RuW₇ [C2/m, No. 12] was studied in HSE06, where its density of states within about 0.2 eV of the Fermi energy equals 0.540 states/eV per atom.

CsNa2Au3Br6 [C2/m] was studied in PBEsol, where its Hill shear modulus equals 1.72 GPa, its Hill-averaged Young's modulus equals 4.90 GPa, its Voigt-Reuss-Hill Poisson ratio ν_VRH equals 0.421, its polycrystalline longitudinal sound velocity equals 1.692 km s⁻¹ and its transverse sound velocity v_t of the polycrystalline aggregate equals 0.625 km s⁻¹.

Gd4Pd3PtBi4 [P-43m] was studied in TASK, where its magnetic moment per atom equals 2.33 Bohr magnetons per atom.

Ca₂GeS₃ [P3̄m1, No. 164] was studied in HSE06, where its ΔE_f equals -1.53 eV/atom.

Cl₆PdSr [R3̄, No. 148] was studied in GLLB-SC, where its conduction-band effective mass equals 2.73 m₀.

In3Ga2N5 [I-4m2] was studied in r²SCAN (remark: doubtful: two programs disagree under PBEsol), where its ΔE_f equals -0.26 eV/atom.

Within LDA, TiNb2Ru3 [P4/mmm] is found to have a calculated E_gap of 0.00 eV.

Within r²SCAN, CuHf₂In [P4/mmm, No. 123] is found to have an intrinsic resistivity at 300 K of 60.9 uOhm cm.

HfVPtS6 [P3m1] was studied in PBEsol (remark: doubtful: it includes the strain energy of another functional's geometry), where its ΔE_f equals -1.00 eV/atom.

Cd₂S₃Zn [P6₃mc, No. 186] was studied in r2SCAN+D4, where its ΔE_f equals -0.89 eV/atom.

CaSr₂Zn [P4mm, No. 99] was studied in PBEsol, where its K_0 equals 20 GPa.

Within SCAN, CoGeIrMn [F4̄3m, No. 216] (under 6 GPa) is found to have a magnetic moment per atom of 1.25 Bohr magnetons per atom.

Br₃INV [P1̄, No. 2] was studied in r2SCANh, where its calculated lowest direct bandgap equals 1.810 eV.

Within PBEsol+DMFT, Ta2W2Ru [P-1] is found to have a largest persistent d-electron local moment in the paramagnet of 0.069 μ_B, a largest instantaneous d-electron local moment of 1.551 μ_B and a quasiparticle mass enhancement 1/Z of 1.050.

Within r2SCAN+SOC, Cu₂Hf [P6/mmm, No. 191] is found to have a density of states within about 0.2 eV of the Fermi energy of 0.461 states/eV per atom and a mean magnitude of the group velocity on the Fermi surface of 4.668 10⁵ m/s.

Within PET-OMat-S (machine-learned potential), Al₄GaN₂P₃ [I4̄m2, No. 119] (-3.6% equibiaxial strain in (001)) is found to have a strain-induced change in total energy of 20.48 meV per atom and an average in-plane normal stress (+ tensile, − compressive) of -6.069 GPa.

Within MACE-MPA-0 (machine-learned potential), Al₃PdTi₂ [R3̄m, No. 166] is found to have a second-order elastic constant C44 of 73.87 GPa, a Voigt-Reuss-Hill Poisson ratio ν_VRH of 0.269, a polycrystalline longitudinal sound velocity of 6.698 km s⁻¹, a transverse sound velocity v_t of the polycrystalline aggregate of 3.767 km s⁻¹ and an elastic Debye temperature θ_D of 497.1 K.

Within SevenNet-0 (machine-learned potential), Be₂Cd₃Te₆Zn [P1, No. 1] is found to have a transverse sound velocity v_t of the polycrystalline aggregate of 1.504 km s⁻¹ and an elastic Debye temperature θ_D of 162.3 K.

CSc₂ [Pnnm, No. 58] was studied in PBEsol, where its mean atomic volume equals 16.5 Å3/atom.

Ca₆S₆Se₂Sn [Fm3̄m, No. 225] was studied in PET-OMat-S (machine-learned potential), where its mean atomic volume equals 25.7 Å3/atom.

Within sX-LDA, BaSbSi [P6̄m2, No. 187] (lattice parameters set to BaGeSi values) is found to have a density of states within about 0.2 eV of the Fermi energy of 0.493 states/eV per atom.

Within r²SCAN, FePd₇ [Fm3̄m, No. 225] is found to have a density ρ of 11.31 g/cm³, a mean nearest-neighbour (NN) spacing of 2.749 Å, a cell parameter a of 7.776 Å and a ⟨d⟩ from the Fe site to its 12 NNs of 2.749 Å.

Within GAM, AsBr₆Li₂Rb [R3̄, No. 148] is found to have a hole conductivity effective mass (directional harmonic mean) of 2.346 m₀.

CuNiRhTi [Pmmm, No. 47] (lattice parameters set to HfRhNiCu values) was studied in MACE-MPA-0 (machine-learned potential), where its lowest ω_opt(Γ) (< 0 if imaginary) equals 130.6 1/cm.